Calculated properties

- monoclinic BeZnS$_{2}$ (space group Cm, No. 8): r2SCAN meta-GGA ρ 3.413 g cm⁻³, nearest-neighbor distance averaged over all atoms 2.165 Å, a-axis lattice constant 11.98 Å, b 3.611 Å, lattice parameter c 6.316 Å, conventional-cell β 99.56 degrees
- tetragonal Cd$_{4}$S$_{2}$SeTe (space group P4mm, No. 99): GGA-PBEsol mean atomic volume 22.5 Å³/atom
- trigonal InGa$_{2}$AlSb$_{4}$ (space group P3m1, No. 156): r2SCAN+D3(BJ) computed bandgap 0.29 eV
- hexagonal Y$_{5}$Mg (space group P$\bar{6}$m2, No. 187): GGA-PBEsol mean atomic volume 30.1 Å³/atom